{"formula": "FeMoO4Cl", "sg": "P4/nmm", "case": "isolated sheet, 1 layer thick", "xc": "PBEsol+DMFT", "remark": "not the ground state", "largest local d moment surviving at long times in the paramagnet [μB]": 4.641, "max. d-shell μ_inst [μB]": 4.677}
{"formula": "LaZrAs", "sg": "P4/nmm", "case": "neutral La-on-Zr antisite defect (LaZr), 24-atom supercell", "xc": "TM", "electronic DOS in a window of about ±0.4 eV centered on the Fermi energy [states/eV per atom]": 0.922}
{"formula": "Ge5Si2C", "sg": "Cm", "case": "neutral Ge-on-Si antisite (site 2 of 2), 32-atom cell, from the pure elements", "xc": "PBEsol", "ΔE_f [eV]": 0.06}
{"formula": "Y2Ga2Se", "sg": "R-3m", "xc": "r²SCAN", "ΔE_f [eV/atom]": -1.35}
{"formula": "Sn5S8Se2", "sg": "P-3m1", "case": "Br replacing S (BrS) (site 3 of 4), on 1 of 24 sublattice sites", "xc": "MACE-MPA-0+D3(BJ) (machine-learned potential)", "substitutional energy [eV]": -0.09}
{"formula": "In3BiTe4", "sg": "I4/mmm", "case": "neutral Bi-on-In antisite defect (BiIn) (site 2 of 2), 32-atom supercell", "xc": "r²SCAN+SOC", "electronic DOS in a window of about ±0.4 eV centered on the Fermi energy [states/eV per atom]": 0.417}
{"formula": "Rh5Al", "sg": "Cmmm", "case": "Pb substituting for Al, 1 in 6", "xc": "r²SCAN", "substitutional energy [eV]": 2.42}
{"formula": "stannite Cu2CdSnSe4", "sg": "I-42m", "case": "Ru replacing Cu (RuCu), on 1 of 8 sublattice sites", "xc": "HSE06", "remark": "doubtful: a hybrid seldom loses a moment, so this one has probably kept a false state from its start", "computed largest energy gap near the Fermi level [eV]": 0.456, "computed energy gap between occupied and unoccupied states [eV]": 0.000, "total spin magnetic moment of the cell [μB]": 0.000, "largest on-site spin moment [μB]": 0.000, "observed": "undoped Cu2CdSnSe4 (I-42m): band gap = 0.9 eV"}
{"formula": "MgRu2Sn2", "sg": "P4/mbm", "case": "neutral Mg-on-Ru antisite, 30-atom cell, from the pure elements", "xc": "HSE06", "remark": "doubtful: it includes the strain energy of another functional's geometry", "ΔE_f [eV]": 1.10}
{"formula": "Cu2Si", "sg": "P-62m", "xc": "r²SCAN", "electronic DOS in a window of about ±0.2 eV centered on the Fermi energy [states/eV per atom]": 0.222}
{"formula": "RbAuSe", "sg": "Cmcm", "case": "(100) face, 6.8 Å thick", "xc": "HSE06", "computed minimum direct band gap [eV]": 2.603}
{"formula": "Zn3SSe2", "sg": "I-4m2", "case": "(100) face, 5.9 Å thick", "xc": "r²SCAN+D4", "IP [eV]": 5.99}
{"formula": "In2Ga3As2Sb3", "sg": "Imm2", "case": "(100) surface, 4.3 Å film", "xc": "rev-vdW-DF2", "electron affinity [eV]": 4.10}
{"formula": "Pb5SnS5Te", "sg": "Cm", "case": "neutral Pb vacancy defect (VPb) (site 1 of 5), 36-atom supercell", "xc": "r²SCAN+rVV10", "average nearest-neighbor outward relaxation at the defect site [angstrom]": 0.272, "maximum displacement of a host atom from its unrelaxed position [angstrom]": 1.163}
{"formula": "IrN2", "sg": "P21/c", "case": "Ta substituting for Ir, 1 in 12", "xc": "PBEsol", "computed largest energy gap near the Fermi level [eV]": 0.249, "computed energy gap between occupied and unoccupied states [eV]": 0.249}
{"formula": "Hf6CN2", "sg": "P-31m", "case": "(11-20) surface, 11.1 Å film", "xc": "rev-vdW-DF2", "computed band gap [eV]": 0.00}
{"formula": "NaHS", "sg": "R3m", "case": "Te substituting for S, 1 in 12", "xc": "rVV10", "remark": "doubtful: it includes the strain energy of another functional's geometry", "substitutional energy [eV]": 1.54}
{"formula": "TiMoC", "case": "(110) film, about 8 Å thick", "xc": "PBEsol", "electronic DOS in a window of about ±0.2 eV centered on the Fermi energy [states/eV per atom]": 0.703}
{"formula": "Ga8TeSe6S", "sg": "P3m1", "case": "neutral Se vacancy (site 3 of 6), 48-atom cell, from the pure elements", "xc": "HSE06+D3(BJ)", "remark": "doubtful: it includes the strain energy of another functional's geometry", "ΔE_f [eV]": 3.53}
{"formula": "B2PAs", "sg": "I-42d", "case": "(110) face, 6.6 Å thick", "xc": "HSE06", "electron affinity [eV]": 4.73}
{"formula": "MnFe2Ni", "sg": "P-6m2", "case": "(11-20) face, 4.9 Å thick", "xc": "r²SCAN", "computed band gap [eV]": 0.00}
{"formula": "ZrAg2In", "sg": "P4mm", "case": "neutral Zr-on-Ag antisite (12-fold site), 32-atom cell", "xc": "r²SCAN", "average nearest-neighbor outward relaxation at the defect site [angstrom]": 0.033, "maximum displacement of a host atom from its unrelaxed position [angstrom]": 0.110}
{"formula": "V3Mo2Rh", "sg": "P4/mmm", "xc": "PBEsol", "lowest Γ-point phonon frequency excluding acoustic modes (imaginary reported as negative) [1/cm]": 85.94}
{"formula": "Zr2Co6B", "sg": "Fm-3m", "case": "neutral B vacancy defect (VB), pure-element reservoirs, 36-atom supercell", "xc": "r²SCAN", "ΔE_f [eV]": 2.18}
{"formula": "RhPtCu6", "sg": "P4/mmm", "case": "Ni replacing Rh (NiRh), on 1 of 4 sublattice sites", "xc": "PBEsol", "substitutional energy [eV]": -0.08}
{"formula": "In12C2PN3", "sg": "P1", "xc": "HSE06", "remark": "doubtful: it includes the strain energy of another functional's geometry", "excess enthalpy over a mechanical mixture of C2/m In6CN2 and C2/m In6CP2 [meV/atom]": 23.65}
{"formula": "CrIr3", "sg": "Pmmn", "xc": "TM", "remark": "doubtful: it includes the strain energy of another functional's geometry", "ΔE_f [eV/atom]": -0.17}
{"formula": "LaIrRhSnP", "sg": "P4/nmm", "case": "(100) face, 8.2 Å thick", "xc": "r²SCAN", "surface energy γ [J m⁻²]": 1.04}
{"formula": "Mg2Pd3Zn4", "sg": "C2/m", "xc": "vdW-DF-cx", "electronic DOS in a window of about ±0.2 eV centered on the Fermi energy [states/eV per atom]": 0.289}
{"formula": "AgSnCrSe3", "sg": "Cmcm", "xc": "PBEsol", "electronic DOS in a window of about ±0.4 eV centered on the Fermi energy [states/eV per atom]": 0.292, "spin polarization near the Fermi level [%]": 70.45, "largest on-site spin moment [μB]": 2.897}
{"formula": "Au5Ag4In6", "sg": "Cm", "case": "Ge replacing In (GeIn) (site 1 of 6), on 1 of 18 sublattice sites", "xc": "HISS", "electronic DOS in a window of about ±0.4 eV centered on the Fermi energy [states/eV per atom]": 0.287}
{"formula": "LaUAs2", "sg": "P4/mmm", "case": "(110) face, 8.8 Å thick", "xc": "HSE06", "work function Φ [eV]": 3.60}